{"formula": "Cu4Ni", "sg": "C2/m", "xc": "LDA", "average volume per atom [A^3/atom]": 10.6}
{"formula": "gallium niobate (GaNbO4)", "sg": "C2/m", "xc": "BEEF-vdW", "calculated energy gap [eV]": 3.63}
{"formula": "Pt5GeSi3", "sg": "Amm2", "xc": "PBEsol", "average volume per atom [A^3/atom]": 15.3}
{"formula": "LiIrS2", "sg": "R-3m", "xc": "PET-MAD-S 1.6 (machine-learned potential)", "average volume per atom [A^3/atom]": 15.9}
{"formula": "HfTiW", "sg": "Imma", "xc": "SCAN", "remark": "doubtful: it includes the strain energy of another functional's geometry", "ΔHf [eV atom⁻¹]": -0.02}
{"formula": "BaCa4Te5", "sg": "C2/m", "xc": "r2SCAN", "aggregate shear-wave velocity VS [km s⁻¹]": 2.291, "θD from elastic constants [K]": 231.8}
{"formula": "Sn3Ge4", "sg": "R-3m", "xc": "PBEsol", "ΔHf [eV atom⁻¹]": 0.04}
{"formula": "CaSe3", "sg": "Pc", "xc": "r2SCAN", "hole effective mass (harmonic mean over directions) [m₀]": 0.335, "modulus of rigidity (Hill average) [GPa]": 16.88, "isotropic Young's modulus in the Voigt–Reuss–Hill (VRH) scheme [GPa]": 43.82, "νH": 0.298, "speed of sound (longitudinal, polycrystalline) [km s⁻¹]": 3.656}
{"formula": "Cd3ZnSe4", "sg": "R3m", "case": "on the lattice of Cd3ZnS4", "xc": "rMS-RPBEl", "calculated direct band gap [eV]": 1.154}
{"formula": "CrFe2Pd2", "sg": "I4/mmm", "xc": "PET-OMat-S (machine-learned potential)", "bulk modulus B [GPa]": 177}
{"formula": "MoVS2Se2", "sg": "P-6m2", "xc": "LDA", "magnetization M [μ_B/atom]": 0.09}
{"formula": "Ta5Cr", "sg": "C2/m", "case": "ε = +2% along [001], all other strain components zero", "xc": "PBEsol", "calculated energy gap [eV]": 0.00}